DFT results

DFT-r2SCAN run on Mg6SeS5 (space group C2/m), temperature: 300 K finished: lattice thermal conductivity within one 100 nm grain (a) = 4.0 W/(m K), lattice thermal conductivity within one 100 nm grain (b) = 3.7 W/(m K), lattice thermal conductivity within one 100 nm grain (c) = 4.1 W/(m K)
r²SCAN+rVV10 run on RhBr3 (space group C2/m), temperature: 300 K finished: lattice thermal conductivity within one 100 nm grain (a) = 4.8 W/(m K), lattice thermal conductivity within one 100 nm grain (b) = 4.6 W/(m K), lattice thermal conductivity within one 100 nm grain (c) = 1.1 W/(m K)
DFT-r2SCAN run on Cu2BS3 (space group Cc), at 300 K (remark: metallic, and in good metals electrons carry most of the heat; the lattice part leaves out scattering by electrons, so may be too high) finished: lattice thermal conductivity within one 100 nm grain (a) = 4.2 W/(m K), lattice thermal conductivity within one 100 nm grain (b) = 3.8 W/(m K), lattice thermal conductivity within one 100 nm grain (c) = 4.4 W/(m K)
DFT-r2SCAN run on AuRhO2 (space group P63/mmc), temperature: 300 K finished: lattice thermal conductivity within one 100 nm grain (a) = 36 W/(m K), lattice thermal conductivity within one 100 nm grain (b) = 36 W/(m K), lattice thermal conductivity within one 100 nm grain (c) = 20 W/(m K)